Q: What does r2SCAN+SOC give for HfMo3CN3 (Amm2, orthorhombic)?
A: The DOS near E_F (about ±0.2 eV) is 0.419 states/eV per atom.

Task: estimate the r2SCAN+D3(BJ) result for InCl2I (C2/m, monoclinic) (remark: without LO-TO splitting).
Answer: ω_max(Γ) 362 cm^-1

Task: estimate the HSE06+D3(BJ) result for Ge3S5Se (Cm, monoclinic) (remark: doubtful).
Answer: electron effective mass m* 0.32 m0

Task: estimate the DFT (LDA) result for In3AlN3P (Cm).
Answer: volume 15.8 Å^3/atom

Task: estimate the DFT-HSE06 result for Hg4SSe2Te (C2/m, monoclinic).
Answer: formation energy -0.07 eV/atom

Task: estimate the DFT-r2SCAN result for NaRhF6 (R-3, rhombohedral) (-2.4% biaxial strain in (0001), no Poisson relaxation).
Answer: DOS near E_F (about ±0.2 eV) 0.674 states/eV per atom, spin polarization near the Fermi level -100 % and largest on-site spin moment 1.096 Bohr magnetons

Task: estimate the DFT-r2SCAN result for La4Al3GaO12 (P-1, triclinic) (remark: without LO-TO splitting).
Answer: ω_max(Γ) 758 cm^-1

Task: estimate the r2SCAN-L result for ZrAu (P4/nmm, tetragonal).
Answer: volume 20.2 Å^3/atom

Q: What does DFT-r2SCAN give for molybdenum phosphide (MoP) (P-6m2, hexagonal) (sheared by +1.2% between the [11-20] and [0001] axes)?
A: The DOS near E_F (about ±0.2 eV) is 0.376 states/eV per atom, the average v_F is 6.362 10⁵ m/s, the strain-induced change in total energy is 1.116 meV atom⁻¹ and the shearing stress is 2.082 GPa.

Task: estimate the N12 result for ZrTi3C2 (Pm, monoclinic).
Answer: formation energy -0.64 eV/atom

Q: What does DFT-PBEsol give for SnHgS2 (C2, monoclinic) (remark: without LO-TO splitting)?
A: The ω_max(Γ) is 241 cm^-1.

Q: What does HSE06+D3(BJ) give for TaSnSSe3 (P3m1, trigonal) (remark: without LO-TO splitting)?
A: The ω_max(Γ) is 346 cm^-1.

Q: What does DFT-PBEsol give for V4As2CN (P-3m1, trigonal)?
A: The DOS near E_F (about ±0.2 eV) is 0.707 states/eV per atom, the Hill-averaged shear modulus G_H is 115.6 GPa, the isotropic Young's modulus in the Voigt–Reuss–Hill (VRH) scheme is 295.4 GPa, the stiffness matrix element C11 is 343.5 GPa, the stiffness matrix element C12 is 140.1 GPa and the stiffness matrix element C13 is 170.8 GPa.

Q: What does BEEF-vdW give for FeGa (Cmcm, orthorhombic) (remark: not the ground state)?
A: The theoretical band gap is 0.00 eV.

Task: estimate the DFT-HSE06 result for Nb2CuCS2 (P3m1, trigonal).
Answer: volume 14.6 Å^3/atom

Q: What does MACE-MPA-0 (machine-learned potential) give for Hg7Sn (Fm-3m)?
A: The stiffness matrix element C11 is 22.69 GPa, the stiffness matrix element C12 is 22.45 GPa and the stiffness matrix element C44 is 3.15 GPa.

Q: What does DFT-r2SCAN give for 2H-silicon carbide (sheared by +2.25% between the [11-20] and [1-100] axes)?
A: The strain-induced change in total energy is 3.484 meV atom⁻¹ and the shearing stress is 4.801 GPa.

Task: estimate the PET-MAD-S 1.6 (machine-learned potential) result for cubic cadmium telluride (uniaxial strain ε = +1% along [111]).
Answer: strain-induced change in total energy 0.281 meV atom⁻¹ and applied uniaxial stress (σ > 0 for tension) 0.355 GPa

Q: What does DFT-PBEsol give for Sr2CuAgF8 (Fmmm, orthorhombic)?
A: The formation energy is -2.62 eV/atom.

Task: estimate the PET-OMat-S (machine-learned potential) result for NiSn2 (I4/mcm, tetragonal).
Answer: stiffness matrix element C44 19.98 GPa, ν_H 0.347, polycrystalline longitudinal elastic wave velocity v_l 3.814 km/s, polycrystalline transverse sound velocity 1.847 km/s and θ_D^el 230.1 K

Q: What does HSEsol give for WRh3 (P63/mmc)?
A: The theoretical band gap is 0.00 eV.

Q: What does r2SCAN+rVV10 give for zinc germanate (Zn2GeO4) (Imma, orthorhombic) (constrained to the Zn2ZrO4 lattice)?
A: The theoretical lowest direct band-gap energy E_dir is 1.456 eV.
In the lab, unstrained Zn2GeO4 (willemite, R-3) shows a band gap of 4.6 eV.

Task: estimate the DFT-PBEsol result for WMo3 (Immm).
Answer: volume 15.4 Å^3/atom

Q: What does N12 give for NbIr (P4/mmm) (+0.8% biaxial strain in the (110) plane)?
A: The wavenumber of the lowest-lying optical phonon at the Brillouin zone centre (negative if imaginary) is 142.2 cm^-1.

Task: estimate the DFT (LDA) result for KSe4S4 (I-4, tetragonal) (remark: doubtful: it includes the strain energy of another functional's geometry).
Answer: formation energy referenced to the I-4m2 phases of KS8 and KSe8 23.64 meV atom⁻¹

Task: estimate the DFT-PBEsol result for L12 trinickel aluminide (uniaxial strain ε = +2% along [001]).
Answer: volume 11.0 Å^3/atom

Task: estimate the HSE12 result for RuCu7 (P4/mmm, tetragonal).
Answer: theoretical band gap 0.00 eV

Task: estimate the DFT-r2SCAN result for MgCd3SeTe3 (P3m1, trigonal) (uniaxial strain ε = -1.5% along [11-20]).
Answer: theoretical band gap 0.98 eV

Q: What does rev-vdW-DF2 give for Ca3SnPb2Se6 (C2/m, monoclinic)?
A: The formation energy is -1.31 eV/atom.

Task: estimate the DFT-PBEsol result for GaAl2As2Sb (I-4m2, tetragonal) (remark: without LO-TO splitting).
Answer: ω_max(Γ) 365 cm^-1

Q: What does HSE12 give for SrPd2SiAs (I4mm, tetragonal) (constrained to the SrPd2SiP lattice)?
A: The DOS near E_F (about ±0.2 eV) is 0.303 states/eV per atom.

Q: What does PET-OMAD-S (machine-learned potential) give for ZrAuAl (P63/mmc) (remark: without LO-TO splitting)?
A: The ω_max(Γ) is 323 cm^-1.